Calculated properties

We ran PET-OMAD-S (machine-learned potential) on CaIn6MgSc4 [No. 12] and found that its isotropic shear modulus μ (Hill approximation) is 32.30 GPa, its modulus of elasticity (Hill average) is 81.60 GPa, its frequency of the highest optical mode at Γ in the computed cell is 243.1 cm^-1, its ΔH_mix relative to MgSc2In3 (Cmmm) and CaSc2In3 (Cmmm) is 13.70 meV atom⁻¹, its polycrystalline Poisson's ratio ν (Hill average) is 0.263 and its polycrystalline P-wave velocity is 4.195 km s⁻¹.
When Fe5S4 [I4/m] is calculated with PET-OMat-S (machine-learned potential), the isotropic shear modulus μ (Hill approximation) is 43.89 GPa, the modulus of elasticity (Hill average) is 62.05 GPa, the second-order elastic constant C11 is 75.06 GPa, the second-order elastic constant C12 is 31.63 GPa, the second-order elastic constant C13 is -28.33 GPa and the second-order elastic constant C33 is 44.13 GPa.
We ran SevenNet-l3i5 (machine-learned potential) on CuRhTe4 [No. 10] and found that its isotropic shear modulus μ (Hill approximation) is 17.46 GPa, its modulus of elasticity (Hill average) is 44.87 GPa, its polycrystalline Poisson's ratio ν (Hill average) is 0.285, its polycrystalline P-wave velocity is 2.794 km s⁻¹, its polycrystalline transverse sound velocity is 1.533 km s⁻¹ and its Debye characteristic temperature from elastic data is 173.5 K.
We ran PET-OMAD-S (machine-learned potential) on CaSbSc [No. 139] and found that its isotropic shear modulus μ (Hill approximation) is 29.74 GPa, its modulus of elasticity (Hill average) is 74.11 GPa, its second-order elastic constant C11 is 78.09 GPa, its second-order elastic constant C12 is 32.02 GPa, its second-order elastic constant C13 is 29.48 GPa and its second-order elastic constant C33 is 102.1 GPa.
When AgCs5O2Te [No. 123] is calculated with PET-OMat-S (machine-learned potential), the isotropic shear modulus μ (Hill approximation) is 6.48 GPa, the modulus of elasticity (Hill average) is 17.18 GPa, the second-order elastic constant C11 is 28.03 GPa, the second-order elastic constant C12 is 7.56 GPa, the second-order elastic constant C13 is 11.48 GPa and the second-order elastic constant C33 is 31.19 GPa.
We ran PET-MAD-S 1.6 (machine-learned potential) on Mg2PbSnTe4 [No. 10] and found that its isotropic shear modulus μ (Hill approximation) is 23.31 GPa, its modulus of elasticity (Hill average) is 59.06 GPa, its polycrystalline Poisson's ratio ν (Hill average) is 0.267, its polycrystalline P-wave velocity is 3.464 km s⁻¹, its polycrystalline transverse sound velocity is 1.954 km s⁻¹ and its Debye characteristic temperature from elastic data is 208.1 K.
When Al3NP2 [P3m1] is calculated with PBEsol, the isotropic shear modulus μ (Hill approximation) is 47.50 GPa, the modulus of elasticity (Hill average) is 123.4 GPa, the second-order elastic constant C11 is 161.9 GPa, the second-order elastic constant C12 is 68.38 GPa, the second-order elastic constant C13 is 59.45 GPa and the second-order elastic constant C33 is 232.0 GPa.
When InCdF3 [Pm-3m] is calculated with PET-MAD-S 1.6 (machine-learned potential), the isotropic shear modulus μ (Hill approximation) is 19.45 GPa, the modulus of elasticity (Hill average) is 53.47 GPa, the second-order elastic constant C11 is 127.8 GPa, the second-order elastic constant C12 is 42.47 GPa, the second-order elastic constant C44 is 10.78 GPa and the polycrystalline Poisson's ratio ν (Hill average) is 0.374.